| compound | space group | case | method | remark | result | experiment |
|---|---|---|---|---|---|---|
| O-vacancy defect in a-InGaZnO₄ cooled at 3 K ps⁻¹ | - | sample #6, 168 atoms | HSE06 (relaxed in HSE06) | a learned potential made the glass; not checked against measurements; the RPA puts such levels lower in energy | transition level below conduction band (+2/0, between each charge's most stable site) -0.25 eV | - |
| (101) surface of α-cristobalite SiO₂ with a single-silanol density of 4.9 nm⁻² | - | C atom (in C6H20HfN3O3Sn; bonded to 3 H and N; C-N 1.47 Å; one of 2 alike) of the adsorbed product of the step Sn-O-H* + Hf(NMe2)4 → Sn-O-Hf(NMe2)3* + HNMe2 (earlier: SnCl4 binds at O-H and loses Cl as HCl, then H2O replaces the grafted group's Cl with OH, releasing HCl (three times)), at a coverage of 0.61/nm² | r2SCAN on r2SCAN+rVV10 geometries | the product may have lower forms | Bader charge of C (ground state) 0.38 e; Bader charge of C (with the core hole, counting its charge) -0.76 e; adsorbate's gain of Bader electrons with the core hole (which overstates the charge transfer) 0.08; range of the initial-state C 1s shifts over the like atoms (highest less lowest) 0.17 eV | - |
| atomic H adsorbed on fluorinated monoclinic HfO2(-111), with 18.3 F per nm² | - | coverage 0.76 per nm² | r2SCAN+rVV10 | the surface is metastable, as it has a lower form; a bond of the surface opens | shortest bond from adsorbate H to surface F 1.02 Å | - |
| (0001)-oriented α-Al₂O₃ with its surface hydroxylated to 15.3 bridging OH per nm² | - | surface O atom (bonded to H and 2 Al, and to Zr of the adsorbate; donating 2 H bonds to O; level with the adsorbate-free surface's top heavy atom; one of 3 alike) beside intact adsorbed ZrCl4, at a coverage of 0.73/nm² | HSE06 ΔSCF on r2SCAN+rVV10 geometries | its lab check passed, but had no case like this | core-level O 1s binding energy (from the vacuum level of the adsorbate-free surface, calibrated to one measured line) 536.04 eV; core-level O 1s binding-energy shift (relative to the substrate's own line) 1.88 eV | - |
| (21-31) twin boundary in hcp ruthenium containing tungsten impurities | - | substitutional at Ru site, 1.07 solute atoms/nm² | r2SCAN + Landauer transport | this method missed its lab check on pure metals' clean boundaries; may not be converged | specific resistance added to the clean boundary's 0.024 fΩ m²; specific resistance 0.792 fΩ m²; mean electron reflection probability 54.6 %; Landauer conductance per area 0.6895 ×10¹⁵ S/m² | - |
| Mo(301) surface | Im-3m, No. 229 | unreconstructed (100) vicinal | LDA on rescaled PBEsol geometries | not checked against measurements | work function 4.17 eV | Mo (Im-3m): work function = 4.36 eV |
| w-AlN | - | oxygen–vacancy defect pair (O_N–V_Al), charge -1, spin 1/2, about C1 symmetry, nucleus: Al with 4 N at 1.86 to 1.89 Å, 1.86 Å from the atom with the most spin | DFT-HSE06 | the isotropic part lacks core polarization | principal ²⁷Al hyperfine value (smallest in size) -26.6 MHz; principal ²⁷Al hyperfine value (middle in size) -30.4 MHz; principal ²⁷Al hyperfine value (largest in size) -31.3 MHz | - |